We ran RPBE//rev-vdW-DF2 on breakdown of CH₂C(C)CC already adsorbed on ruthenium (0001) into CH₂CCC* and adsorbed C (remark: not checked against measurements) and found that its reaction energy (each species adsorbed separately) is -0.15 eV. When the reaction Mo(PhEt)2* → Mo(cyclo[C(CHCH3)CHCHCHCHCH])(PhEt)* + H* on Mo(110) precovered with 9.1 O per nm² (1.75 nm² cell, PhEt: ethylbenzene) is calculated with optB88-vdW//rev-vdW-DF2 (remark: this method puts whole depositions too far uphill; includes a transfer of charge that depends on the cell, and is probably overstated), the reaction energy (each species adsorbed separately) is -1.24 eV. We ran RPBE//rev-vdW-DF2 on C6* chain cleavage to CCCC* and C2* over Al/Co-terminated CoAl(110) (chain-C6: a chain of bare carbon atoms) (remark: not checked against measurements; the program warned about an electronic state) and found that its reaction energy (each species adsorbed separately) is 0.31 eV. We ran ωB97M-V//r2SCAN+rVV10 on the reaction [C2H3O2]* + Ru(chd)(CO)3 → [C2H3O2]Ru(chd)(CO)2* + CO (Ru(chd)(CO)3 = tricarbonyl(1,3-cyclohexadiene)ruthenium) at a full inhibitor layer of acetic acid (bound by AcOH + OH* → C2H3O2* + H2O; 0.7 per nm²) on methylated amorphous SiO2 (a model of SiOCH), with 2.8 Si-CH3 and 1.4 OH per nm² (1.45 nm² cell) (remark: not checked against measurements; one patch of a glass that a learned potential made; the slab may have a lower form) and found that its reaction energy (from the separated reactants to the adsorbed products) is 0.76 eV and its reaction energy (from the separated reactants to the separated products) is 0.88 eV.